First-principles data

Li2P2S6 (space group #12); r2SCAN+SOC; valence-band spin-splitting energy 0.00 meV; valence-band spin-splitting constant 0.00 eV Å; spin-splitting energy ΔE (CB) 0.00 meV; conduction-band spin-splitting coefficient α 0.00 eV Å
Tl2AgAsCl6 (space group I4/m); r2SCAN+SOC; valence-band spin-splitting energy 0.00 meV; valence-band spin-splitting constant 0.00 eV Å; spin-splitting energy ΔE (CB) 0.00 meV; conduction-band spin-splitting coefficient α 0.00 eV Å
InGaSe3 (space group #12); r2SCAN+SOC; valence-band spin-splitting energy 0.00 meV; valence-band spin-splitting constant 0.00 eV Å; spin-splitting energy ΔE (CB) 0.00 meV; conduction-band spin-splitting coefficient α 0.00 eV Å
orthorhombic perovskite sodium magnesium trifluoride; r2SCAN+SOC; valence-band spin-splitting energy 0.00 meV; valence-band spin-splitting constant 0.00 eV Å; spin-splitting energy ΔE (CB) 0.00 meV; conduction-band spin-splitting coefficient α 0.00 eV Å
MoTeS (space group #186); r2SCAN+SOC; valence-band spin-splitting energy 0.00 meV; spin-splitting energy ΔE (CB) 23 meV
BaAg2S2 (space group P-3m1); r2SCAN+SOC; valence-band spin-splitting energy 0.00 meV; valence-band spin-splitting constant 0.00 eV Å; spin-splitting energy ΔE (CB) 0.00 meV; conduction-band spin-splitting coefficient α 0.00 eV Å
SrGaAsO (space group #186); r2SCAN+SOC; valence-band spin-splitting energy 0.00 meV; spin-splitting energy ΔE (CB) 0.00 meV; conduction-band spin-splitting coefficient α 0.24 eV Å
PdSiS (space group #29); r2SCAN+SOC; valence-band spin-splitting energy 5 meV; spin-splitting energy ΔE (CB) 26 meV